[DFT-HSE06] Si vacancy with added 3 H near the interface of HfO2/SiO2 on Si(001), depth 3.0 Å in the Si, upper (001) face against SiO2, interface 1 (remark: one site in one model; shallow levels aren't counted): stable charge state at the Si VBM = 1 e, stable defect charge at the n-type limit of the Si gap (EF = E_CBM) = -1 e
[DFT-HSE06] B on Si's site near the interface of SiO2 on Si(001) (model 2), 0.6 angstroms inside the SiO2 (amorphous) from interface 1 (remark: one site in one model; shallow levels aren't counted): stable charge state at the Si VBM = 1 e, stable defect charge at the n-type limit of the Si gap (EF = E_CBM) = -1 e